Simulation summary

Within rev-vdW-DF2, the CH adsorbate on a tetragonal WSi2(112) slab with Si termination and a pre-existing Si adlayer of 14.5 atoms/nm² (simulation cell of 1.24 nm² in the surface plane) (remark: the search may have missed a lower arrangement of the layer) is found to have an adsorbate net charge from Bader charge analysis of -1.91 e, a ΔΦ_ads of -0.14 eV and an ω_max of the adsorbate (harmonic) of 2910 1/cm.
Within rev-vdW-DF2, the CH2C(O)CCHC/Ir(100) adsorption system is found to have an adsorbate net charge from Bader charge analysis of -0.82 e, a ΔΦ upon adsorption (1 adsorbate per 1.19 nm²) of -0.55 eV and an ω_max of the adsorbate (harmonic) of 3105 1/cm.
HCHO* on p-cymene-precovered Ru(0001) (0.6 cymene/nm²) (1.59 nm² cell, cymene: p-cymene) was studied in rev-vdW-DF2, where its adsorbate net charge from Bader charge analysis equals -0.65 e, its ΔΦ_ads equals -0.03 eV and its ω_max of the adsorbate (harmonic) equals 2953 1/cm.
Al(CH3CH(CH2)CH3) adsorbed on Al/Cu-terminated θ-CuAl2(101) was studied in rev-vdW-DF2, where its adsorbate net charge from Bader charge analysis equals 0.43 e, its ΔΦ upon adsorption (1 adsorbate per 1.41 nm²) equals -0.16 eV and its ω_max of the adsorbate (harmonic) equals 3003 1/cm.